formula, symmetry, system, method, remark, result
Na2CrPuS4, P2/m, -, r2SCAN meta-GGA, -, n(Cr 3d) per atom summed over filled states 4.6; occupied Cr 3d band center relative to the Fermi level -3.12 eV; n(Pu 6d) per atom summed over filled states 2.2; n(Pu 5f) per atom summed over filled states 5.3; occupied Pu 5f band center relative to the Fermi level -0.98 eV; n(S 3p) per atom summed over filled states 4.8
TaV4Al3, "Pmmm, no. 47", -, r²SCAN + SOC, -, orbital moment of Ta for a-axis magnetisation -0.037 Bohr magnetons
Ba4PtAu, "C2/c, no. 15", 197Au Mössbauer parameters, r²SCAN+rVV10, -, gold quadrupole splitting Δ 0.35 mm/s; Au-site V_zz 3.23 ×10²¹ V/m²; η_Q(Au) 0.44
Ba(BF4)2, "C2/m, no. 12", "F self-interstitial (F_i), at the defect's most favorable μ limit", r²SCAN with HSE06 band edges, -, E_form at the VBM (q = +1) 0.53 eV
SmCrO4, "I4_122, no. 98", -, r²SCAN+U, -, one-dimensional r.m.s. amplitude of vibration of samarium atoms at 0 K 0.031 Å; one-dimensional r.m.s. amplitude of vibration of chromium atoms at 0 K 0.037 Å; one-dimensional r.m.s. amplitude of vibration of oxygen atoms at 0 K 0.061 Å
1L-PbI2/1L-PtSe2, -, -, r²SCAN+rVV10 with HSE06 band edges, -, band offset CBM(PbI2) − CBM(PtSe2) -0.256 eV
Y2NiIrB2N2, "P-4m2, no. 115", -, r2SCAN meta-GGA, -, Ir-site V_zz 17.9 ×10²¹ V/m²; η_Q(Ir) 0.00; Ir quadrupolar coupling constant C_Q (absolute value) 353 MHz; highest pure quadrupole resonance frequency of iridium 177 MHz; B-site V_zz -1.09 ×10²¹ V/m²
MnZn2, I41/amd, -, r²SCAN + SOC, -, MAE/V -0.48 MJ/m³; magnetic anisotropy ΔE -0.12 meV per magnetic atom
KRuIrO6, "P312, no. 149", 193Ir Mössbauer parameters, r2SCAN meta-GGA, -, iridium quadrupole splitting Δ 2.39 mm/s; Ir-site V_zz 15.5 ×10²¹ V/m²; η_Q(Ir) 0.00
LaFeCuC, "P4/nmm, no. 129", -, r2SCAN meta-GGA, "The state that began with all its spins parallel has moments of quite other sizes, and lies 36 meV per spin above this order in r2SCAN, which is far less than in the model. So its spins don't follow the model, and none of these values can be relied on", Weiss temperature θ_W -443 K
NaLi3SiO4, "I4_1/a, no. 88", "missing O atom (v_O), at (0.1, 0.41, 0.45), Wyckoff 16f", DD-RSH-CAM, further charges may be stable, E(0/2+) - E_VBM 5.71 eV; E_CBM - E(0/2+) 3.52 eV
Li4Ca(BO3)2, "Pnnm, no. 58", electron carriers, r²SCAN + SOC, -, thermopower at 300 K for a doping level of 1e+21 cm⁻³ -22 μV K⁻¹
tetragonal Hf5Te4 (110)/tetragonal NbP (001), -, -, r²SCAN+rVV10, the work of separation and contact potential missed their lab checks, work of separation (WoS) 1.19 J/m^2; contact potential V_c -1.13 eV
Fe4Rh4Pd5, I4/m, -, r²SCAN + SOC, -, MAE/V 0.18 MJ/m³; magnetic anisotropy ΔE 0.050 meV per magnetic atom; anisotropy field B_a 0.37 T; hardness parameter κ 0.39; theoretical (BH)_max 248 kJ/m³
PdO2, "Pnnm, no. 58", hole transport, HSE06 + SOC, -, thermopower at 600 K for a doping level of 1e+18 cm⁻³ 788 μV K⁻¹; thermopower at 600 K for a doping level of 1e+19 cm⁻³ 590 μV K⁻¹; thermopower at 600 K for a doping level of 1e+20 cm⁻³ 396 μV K⁻¹; thermopower at 600 K for a doping level of 1e+21 cm⁻³ 230 μV K⁻¹
Y2Mo3O12, Pba2, at 300 K, r2SCAN meta-GGA, -, Γ_4ph as a percentage of Γ_total for heat-carrying phonons 7; Wigner coherence term as a percentage of total κ_L 46